Computed values

formula, symmetry, system, functional, result
CsThS2F, "P2_1/m, No. 11", "(010) facet, t_film = 4.2 Å", HSE06, surface energy per unit area 0.5 J/m²
NaTl2CrCl6, "P-3m1, No. 164", "(11-20) facet, t_film = 13.8 Å", vdW-DF, net magnetization 0.3 μB per atom
L21 TiPd2Al, -, "(110) facet, t_film = 10.9 Å", r2SCAN, mean density of states in a window of roughly ±0.2 eV centred on EF 0.697 states/eV per atom
cryolite-type Na3ScF6, -, "(001) facet, t_film = 12.2 Å", LDA, electron affinity (EA) 1.2 eV